Simulation summary

Ta-Co-Al compound TaCo4Al3 [I4/mmm], Al-site Zn (site 2 of 2), sublattice concentration 1/12
functional: HSE06
remark: doubtful: it includes the strain energy of another functional's geometry
substitution energy: 1.48 eV